Simulation summary

Task: estimate the PET-MAD-S 1.6 (machine-learned potential) result for cubic SrF2 (Fm-3m).
Answer: mean lattice thermal conductivity at 300 K 9.093 W/(m K) and mean lattice thermal conductivity at 300 K with a single isotope of each element 9.106 W/(m K)
Measurements on it find a thermal conductivity of 8.5 W/(m K) (single crystal).

Task: estimate the PBE0-1/3 result for B2PAs (I-42d) (+0.8% biaxial strain in the (100) plane).
Answer: calculated band gap 2.9 eV

Task: estimate the LDA result for Nb₂CuCS₂ (P3m1) (remark: doubtful: it includes the strain energy of another functional's geometry).
Answer: formation energy -0.9 eV per atom

Task: estimate the HSE12s result for WMoSn (I4/mmm).
Answer: density of states within about 0.2 eV of the Fermi level 0.228 states/eV per atom

Q: What does r²SCAN give for CoAlGe (P4/nmm) (+1% biaxial strain in the (110) plane)?
A: The volume is 14 Å³ per atom.

Task: estimate the rVV10 result for ZrNb₂ReS₈ (P3m1).
Answer: lattice constant a 3.411 Å, lattice constant c 24.24 Å, density 4.892 g/cm³, mean distance to the nearest neighbour 2.506 Å, shortest distance from Re to its first shell of neighbours 2.446 Å and longest distance from Re to its first shell of neighbours 2.447 Å

Task: estimate the HSE result for Be₃ZnSe₄ (P4̄3m) (at 10 GPa).
Answer: calculated smallest direct gap 3.351 eV

Task: estimate the LDA result for HfTaGa (Fmmm).
Answer: volume 17 Å³ per atom

Q: What does r2SCAN+rVV10 give for SrPb₃O₄ (I4mm) (remark: doubtful)?
A: The hole mass (harmonic mean over directions) is 2.814 m_e.

Task: estimate the r2SCAN+D3(BJ) result for Cu2Sc2STe3 (C2) (+1.5% biaxial strain in the (100) plane).
Answer: energy relative to the unstrained cell 3.057 meV/atom and mean in-plane stress, positive in tension 1.403 GPa

Task: estimate the GGA-PBEsol result for Mg₂CdZnTe₄ (P4̄m2) (+3% biaxial strain in the (110) plane).
Answer: lowest optical phonon at the zone centre (negative if imaginary) 33.40 cm⁻¹

Q: What does r²SCAN give for In₃GaP₃Sb (R3m) (-3% uniaxial strain along [1-100])?
A: The volume is 26 Å³ per atom.

Q: What does r²SCAN give for full-Heusler TiRu₂Sn?
A: The formation energy is -0.7 eV per atom.

Q: What does LDA give for SnBr₂I₂ (C2/c) (at 1.5 GPa)?
A: The lowest optical phonon at the zone centre (negative if imaginary) is 26.03 cm⁻¹.

Q: What does EAM (force field) give for W₄Ag (I4/mmm) (remark: doubtful: it relaxed to a cell whose proportions differ from the given one's by over 8%; without LO-TO splitting)?
A: The highest zone-center phonon frequency is 199 cm⁻¹.

Task: estimate the HSE result for CaAu₂ (Imma).
Answer: formation energy -0.7 eV per atom